DFT results

Crystal; Symmetry; Method; Remark; Result
hexagonal Zr2FeOs3; No. 194; r2SCAN; -; "maximum atomic magnetic moment μ_max 2.70 μB; magnetisation μ_0M 0.00 T; magnitude of the spin polarization at the Fermi level 0.0 %; energy by which FM order is favored over the best competing order -17.7 meV per magnetic atom"
monoclinic CsAlTe2; No. 15; HSE06; -; calculated band gap 2.78 eV
triclinic BiAlBr6; No. 2; PBE; -; calculated direct band gap 2.59 eV
monoclinic Nd4N2Se3; No. 15; r2SCAN; 4f moments left out; total magnetic moment per atom 0.00 μB/atom
monoclinic Ca5Si2N6; No. 12; r2SCAN; -; formation energy from the elements -1.00 eV per atom
tetragonal MnGeN2; No. 122; r2SCAN; -; formation energy from the elements -0.41 eV per atom
CsCl-type RuSi; -; r2SCAN; -; average volume per atom 12.4 Å^3/atom
orthorhombic CaNiV2O5; No. 20; r2SCAN+U; -; "maximum atomic magnetic moment μ_max 1.67 μB; magnetisation μ_0M 0.00 T; energy by which FM order is favored over the best competing order -4.2 meV per magnetic atom"